DFT results

Ga3AlP4 [R3m], +1.2% (0001) biaxial strain | revTPSS (remark: doubtful) | electron effective mass 0.40 m₀
Sc2HfO5 [Cmc21], uniaxial strain ε = -2.4% along [100] | WC (remark: doubtful) | electron effective mass 1.75 m₀
SrCaHf2O6 [I-42m], -3.6% biaxial strain in the (001) plane | r2SCAN | electron effective mass 1.03 m₀
AgCrS2 [R-3m], lattice fixed to that of AuCrS2 | PBE | electron effective mass 0.59 m₀
CsLuHf2O6 [Amm2], P = 1.5 GPa | r2SCAN (remark: doubtful) | electron effective mass 1.07 m₀
BaAl2HfO6 [P4/mmm], P = 5 GPa | revPBE | electron effective mass 0.53 m₀
In3Ga3Al2P8 [P3m1] | LDA | electron effective mass 0.12 m₀
ZrSnS3Se [P3m1], +1.5% (0001) biaxial strain | rev-vdW-DF2 | electron effective mass 0.61 m₀